First-principles data

wurtzite AlN(101̄0) surface, 8.1 Å film by DFT (PBE) → EA 3.01 eV [experiment: AlN (wurtzite, P63mc): electron affinity = 1.9 eV (298 K)]
Bi1 Sb1 Se3 in No. 160, ultrathin sheet, 2 layers by DFT-LDA (remark: doubtful) → EA 5.35 eV